Calculated properties

| compound | space group | functional | result |
|---|---|---|---|
| Cd1 Mg4 S6 Zn1 | P2/m | HISS | calculated band gap 3.01 eV |
| Al2 Te4 Zn1 | Fd-3m | LDA | volume 26.1 Å³ per atom |